Calculations on Zr2TaNbSi4 in P2/m (-2% biaxial strain in the (100) plane) with PET-OMAD-S (machine-learned potential) yield a volume of 17.5 Å³ per atom. With RPBE+D3, we obtain for trigonal ordered GaTe0.25Se0.75 in P3m1, #156 (-2% biaxial strain parallel to (0001)) a volume of 26.2 Å³ per atom. With MACE-MPA-0 (machine-learned potential), we obtain for La2Ag4CaCd in P4/mmm a C44 of 12.10 GPa, a Poisson's ratio (Voigt–Reuss–Hill average) of 0.365, a speed of sound (longitudinal, polycrystalline) of 3.099 km/s, a polycrystalline transverse sound velocity of 1.429 km/s and a θD^el of 162.4 K. Calculations on YSbO4 in Cmmm (at 7.5 GPa) with PBE0 yield a calculated direct band gap of 3.883 eV. Calculations on trigonal Be2BiCl in P3m1, #156 with LDA (VWN) yield a density of states within about 0.2 eV of the Fermi energy of 0.181 states/eV per atom. Calculations on monoclinic In2N7Sc4Y in Cm, #8 ([010] axis strained uniaxially by +3.6%) with GGA-PBEsol yield a volume of 12.3 Å³ per atom. With r²SCAN, we obtain for orthorhombic GeO6Si2 in C222, #21 ([100] axis strained uniaxially by +2%) (remark: doubtful) a mh* (harmonic average over directions) of 2.748 m_e. With GGA-PBE, we obtain for TiWCo2 in P4/mmm a density of states within about 0.2 eV of the Fermi energy of 0.979 states/eV per atom and a Fermi-surface average of vF of 3.015 10⁵ m/s. Calculations on hexagonal AlN2Y in P-6m2, #187 with GGA-PBE yield a bulk modulus of 143 GPa. With GGA-PBE, we obtain for a 2D form of ordered Ge0.5Sn0.5SSe an ionisation energy of 6.02 eV. With GGA-PBEsol, we obtain for monoclinic GeO6SiTi in P2, #3 a CBM effective mass of 2.84 m_e. In the lab, CdS (α (hexagonal), P63mc) shows a formation enthalpy of -162 kJ/mol (298 K). Calculations on CdS in P63/mmc with r²SCAN yield an E_form of -0.67 eV per atom.